DFT results

| compound | case | functional | remark | result |
|---|---|---|---|---|
| amorphous-phase GeSe₂ | one NH3 molecule, transition state at a single cell's bottleneck: centre to nearest atom of the empty glass 2.56 Å, shortest guest–glass separation H···Se 2.45 Å | r²SCAN+rVV10 | a learned potential made the glass; a lower path may be missing | net Bader charge on the molecule 0.02 e; max. bond length (molecule) 1.025 Å; max. glass-atom displacement 0.57 Å; strain energy E_strain of the host glass 0.66 eV |
| amorphous-phase Hf₂Si₂O₅N₂ | one triplet O2 molecule, static geometry at the minimum-energy site of one simulation cell, centre 2.63 Å from the closest atom of the guest-free glass, closest contact O···O = 2.66 Å | r²SCAN+rVV10 | a learned potential made the glass; the search can miss sites where the gas takes an electron or reacts | net Bader charge on the molecule -0.04 e; ratio of the molecule's spin magnetic moment to its gas-phase value 0.99; molecular bond distance d_mol 1.225 Å; max. glass-atom displacement 0.13 Å; strain energy E_strain of the host glass 0.05 eV |